Calculated properties

Compound; Symmetry; Functional; Result
AuGaTe2; Ibam; r2SCAN+rVV10; Te quadrupolar asymmetry parameter η_Q 0.05
Co2PdPt6; C2/m; DFT-r2SCAN; Co quadrupolar asymmetry parameter η_Q 0.37
Ir4LiSi3Th2; P-4m2; DFT-r2SCAN; Th quadrupolar asymmetry parameter η_Q 0.12
Au6HfSc; C2/m; DFT-r2SCAN; Hf quadrupolar asymmetry parameter η_Q 0.38
LaIr2Si4; Pnma; DFT-r2SCAN; La quadrupolar asymmetry parameter η_Q 0.14
MoPdPt; Pmmn; DFT-r2SCAN; Mo quadrupolar asymmetry parameter η_Q 0.01
BGeLa2Pt6; I4mm; DFT-r2SCAN; "La quadrupolar asymmetry parameter η_Q 0.53; highest-frequency La NQR line 1.78 MHz"
LaPdAu; P-62m; DFT-r2SCAN; "La quadrupolar asymmetry parameter η_Q 0.10; V_zz at the Au nucleus 14.6 ×10²¹ V/m²; Au quadrupolar asymmetry parameter η_Q 0.89"
Ag2AuGa8; C2/m; DFT-r2SCAN; "Ag quadrupolar asymmetry parameter η_Q 0.03; V_zz at the Au nucleus 8.80 ×10²¹ V/m²; Au quadrupolar asymmetry parameter η_Q 0.24; absolute value of the nuclear quadrupole coupling constant of gold 116 MHz; highest-frequency Au NQR line 58.8 MHz"
AuPdPt3; C2/m; DFT-r2SCAN; "Pd quadrupolar asymmetry parameter η_Q 0.81; V_zz at the Au nucleus -5.47 ×10²¹ V/m²; Au quadrupolar asymmetry parameter η_Q 0.14"
AgBa2P3; Fmmm; r2SCAN+rVV10; Ag quadrupolar asymmetry parameter η_Q 0.79
B2Ir5Sc2W; P4/mbm; DFT-r2SCAN; B quadrupolar asymmetry parameter η_Q 0.04